First-principles data

Crystal & Symmetry & Case & Theory & Remark & Result & observed \\
\hline
tetragonal PbTiO₃ & P4mm & - & revPBE+U & - & static εr 25.9 & static permittivity = 200 (tetragonal perovskite, 298 K) \\
Cs₂PbSnCl₆ & P4/mmm & +3.6% shear, axes [110] and [001] & GGA-PBEsol & - & average electron effective mass 0.21 m_0 & - \\
HfSSe & P3̄m1 & P3̄m1 ordered phase, 12% dissimilar pairs & PET-MAD-S 1.6+D3(BJ) (machine-learned potential) & - & V/N 23.7 Å³/atom & - \\
Ru4GeC3 & R3m & - & PET-MAD-S 1.6 (machine-learned potential) & doubtful: it relaxed to a cell whose proportions differ from the given one's by over 8% & formation energy 0.41 eV per atom & - \\
Ga3As2Sb & P3m1 & - & GGA-PBEsol & doubtful & stiffness matrix element C13 30.26 GPa; stiffness matrix element C33 127.9 GPa; stiffness matrix element C44 33.49 GPa & - \\
FeCo₄Ni₃ & P4̄m2 & - & PET-OMat-S (machine-learned potential) & - & stiffness matrix element C44 141.0 GPa; Poisson's ratio (Hill) 0.283; longitudinal sound velocity vl (polycrystalline) 5.862 km/s; transverse elastic wave velocity in the polycrystal 3.227 km/s; elastic-constant Debye temperature TD 482.6 K & - \\
Au₃Cu₃Sn₅Bi & P3m1 & - & DFT-LDA & doubtful: it includes the strain energy of another functional's geometry & formation energy -0.12 eV per atom & - \\
Tl₃BiSe₃ & R3m & - & GGA-PBE & - & V/N 33.0 Å³/atom & - \\